## SrAgP in P63/mmc, temperature: 300, doping: 20
r2SCAN results
complexity factor Nv*K* at an electron doping level of 10²⁰ cm⁻³ and T = 300 K: 9.9
best-to-worst-axis S²σ ratio at room temperature, at the electron concentration that maximises the best-axis S²σ: 5.8
Nv*K* for holes (p = 10²⁰ cm⁻³, T = 300 K): 2.4
p-type power factor anisotropy at room temperature (best-axis peak over worst-axis value at the same doping): 7.0

## CaPb3Te4 in Pm-3m, temperature: 300, doping: 20
r2SCAN results
complexity factor Nv*K* at an electron doping level of 10²⁰ cm⁻³ and T = 300 K: 1.7
best-to-worst-axis S²σ ratio at room temperature, at the electron concentration that maximises the best-axis S²σ: 1.0
Nv*K* for holes (p = 10²⁰ cm⁻³, T = 300 K): 6.2
p-type power factor anisotropy at room temperature (best-axis peak over worst-axis value at the same doping): 1.0